Simulation summary

Task: estimate the HSE06 result for a pair made of zinc at a substitutional site and interstitial nickel in diamond cubic Si [#227] (charge -1, spin 1/2, about Cs symmetry, nucleus: Ni with 5 Si at 2.30 to 2.34 Å and 1 Zn at 2.38 Å, part of the defect and with the most spin) (remark: transition-metal guests' couplings missed their lab check; much of the isotropic part may be the PAW potential's error; the orbital term is left out, and may be large).
Answer: isotropic ⁶¹Ni hyperfine interaction 53.9 MHz